formula; symmetry; case; functional; remark; result
Al3Sc (scandium trialuminide); Pm-3m, cubic; cleavage on the (110) plane, L12 structure, cut between atomic planes 1.44 Å apart, with Al and Sc outermost on one side and Al on the other; r²SCAN; -; "density of broken bonds 50.9 per nm²; longitudinal elastic stiffness along the plane's normal 209 GPa"
Au (gold); Fm-3m, cubic; cleavage on the (111) plane, cut between atomic planes 2.38 Å apart; r²SCAN; -; "density of broken bonds 40.7 per nm²; longitudinal elastic stiffness along the plane's normal 185 GPa"
TiSi2 (titanium disilicide); Fddd, orthorhombic; cleavage on the (101) plane, C54 structure, axes b < a < c, cut between atomic planes 1.03 Å apart, with Si outermost on both sides; r²SCAN; -; "density of broken bonds 49.4 per nm²; longitudinal elastic stiffness along the plane's normal 278 GPa"
HfO2 (hafnium dioxide); P21/c, monoclinic; cleavage on the (100) plane, baddeleyite structure, axes a < b < c, β = 100°, cut between atomic planes 0.72 Å apart, with O outermost on both sides; r²SCAN; -; "density of broken bonds 14.6 per nm²; longitudinal elastic stiffness along the plane's normal 380 GPa"
MoSi2 (moly disilicide); I4/mmm, tetragonal; cleavage on the (110) plane, C11b structure, cut between atomic planes 2.26 Å apart, with Mo and Si outermost on both sides; r²SCAN; -; "density of broken bonds 33.9 per nm²; longitudinal elastic stiffness along the plane's normal 471 GPa"
SiC (carborundum); P63mc, hexagonal; cleavage on the (01-12) plane, 4H polytype, a cut that shares one atomic plane's atoms between the two sides, with C outermost on both sides; r²SCAN; this cut was chosen for its relaxed work, and a flat one may break fewer bonds; density of broken bonds 17.1 per nm²
C (carbon); Fd-3m, cubic; cleavage on the (110) plane, cut between atomic planes 1.26 Å apart; r²SCAN; -; "density of broken bonds 22.3 per nm²; longitudinal elastic stiffness along the plane's normal 1209 GPa"
AuAl2 (purple gold); Fm-3m, cubic; cleavage on the (111) plane, fluorite-type structure, cut between atomic planes 1.73 Å apart, with Al outermost on both sides; r²SCAN; -; "density of broken bonds 32.0 per nm²; longitudinal elastic stiffness along the plane's normal 192 GPa"
NiSi2 (nickel disilicide); Fm-3m, cubic; cleavage on the (110) plane, fluorite-type structure, cut between atomic planes 1.90 Å apart, with Ni and Si outermost on both sides; r²SCAN; -; "density of broken bonds 39.0 per nm²; longitudinal elastic stiffness along the plane's normal 275 GPa"
CoSi2; Fm-3m; cleavage on the (110) plane, fluorite-type structure, cut between atomic planes 1.88 Å apart, with Co and Si outermost on both sides; r²SCAN; -; "density of broken bonds 40.1 per nm²; longitudinal elastic stiffness along the plane's normal 319 GPa"
Ga2O3; C2/m; cleavage on the (-111) plane, β-gallia-type structure, axes b < c < a, β = 104°, cut between atomic planes 0.30 Å apart, with O outermost on both sides; r²SCAN; -; "density of broken bonds 15.2 per nm²; longitudinal elastic stiffness along the plane's normal 291 GPa"
Al (aluminium); Fm-3m, cubic; cleavage on the (211) plane, cut between atomic planes 0.81 Å apart; r²SCAN; -; "density of broken bonds 51.3 per nm²; longitudinal elastic stiffness along the plane's normal 154 GPa"